Simulation summary

We ran DFT-r2SCAN on the Ca-La-Ni compound CaLa12Ni6 in Im-3 and found that its site moments (Ca) is 0.18 μB.

When NpS3 (neptunium sulfide) in P21/m is calculated with r2SCAN+rVV10, the site moments (Np) is 2.97 μB.

We ran r2SCAN+U on BaFePuO6 (barium iron plutonium oxide) in P-31c and found that its site moments (Fe) is 3.96 μB and its site moments (Pu) is 1.30 μB.

We ran r2SCAN+U+rVV10 on KLi2VCl6 (potassium lithium vanadium chloride) in R-3 and found that its site moments (V) is 1.75 μB.

When TlAgCoCl4 (thallium silver cobalt chloride) in I-4 is calculated with r2SCAN+U+rVV10, the site moments (Co) is 2.60 μB and the site moments (Cl) is 0.05 μB.

We ran r2SCAN+rVV10 on Rb4Ac3PuS8 (rubidium actinium plutonium sulfide) in R-3m and found that its site moments (Pu) is 4.78 μB.

When Ag1 O8 Pu1 S2 in C2/m is calculated with r2SCAN+U, the site moments (Pu) is 4.50 μB.

We ran DFT-r2SCAN on the Ni-Pt-Zn compound NiPt2Zn in I4/mmm and found that its site moments (Ni) is 1.04 μB and its site moments (Pt) is 0.20 μB.

We ran r2SCAN+U on Y6NpO12 (yttrium neptunium oxide) in R-3 and found that its site moments (Np) is 1.06 μB.

We ran DFT-r2SCAN on Cs2KZnF6 in Fm-3m and found that its site moments (Zn) is 0.27 μB and its site moments (F) is 0.12 μB.

We ran DFT-r2SCAN on Sc6PuO12 (scandium plutonium oxide) in R-3 and found that its site moments (Pu) is 2.01 μB.

When Zn2Fe(PO4)2·4H2O in P21/c is calculated with r2SCAN+U, the site moments (Fe) is 3.53 μB.

When CrHfVO6 (chromium hafnium vanadium oxide) in P42nm is calculated with r2SCAN+U, the site moments (Cr) is 2.34 μB and the site moments (V) is 0.19 μB.

When RbKPaBr6 (rubidium potassium protactinium bromide) in P-31c is calculated with r2SCAN+rVV10, the site moments (Pa) is 0.97 μB.

When Cs2LiAgF6 (cesium lithium silver fluoride) in P-3m1 is calculated with DFT-r2SCAN, the site moments (Ag) is 0.92 μB and the site moments (F) is 0.17 μB.

We ran DFT-r2SCAN on CaAc2IrO6 in P21/c and found that its site moments (Ir) is 0.49 μB.

When Ce1 Cu1 O1 Te1 in P21/m is calculated with DFT-r2SCAN, the site moments (Ce) is 0.93 μB.

We ran DFT-r2SCAN on Fe14IrGe in Cmmm and found that its site moments (Ir) is 0.80 μB and its site moments (Ge) is -0.09 μB.

When the U-Ni-Ru-Pt compound UNiRuPt in Pmmm is calculated with DFT-r2SCAN, the site moments (U) is 0.72 μB, the site moments (Ni) is -0.21 μB, the site moments (Ru) is -0.27 μB and the site moments (Pt) is -0.05 μB.

We ran DFT-r2SCAN on Cu4MnTe4 in I-42m and found that its site moments (Mn) is 4.02 μB and its site moments (Te) is -0.05 μB.

We ran r2SCAN+rVV10 on C10H8Br2CuN2 in C2/c and found that its site moments (N) is 0.05 μB, its site moments (Cu) is 0.58 μB and its site moments (Br) is 0.09 μB.

When Na2AcOsO6 (sodium actinium osmium oxide) in P21/c is calculated with DFT-r2SCAN, the site moments (Os) is 0.45 μB.

We ran DFT-r2SCAN on the Ta-Mn-Co compound TaMnCo in Imma and found that its site moments (Ta) is -0.43 μB, its site moments (Mn) is 2.56 μB and its site moments (Co) is 1.35 μB.

When CaCo2F6 (calcium cobalt fluoride) in P-31m is calculated with r2SCAN+U, the site moments (Co) is 2.65 μB and the site moments (F) is 0.06 μB.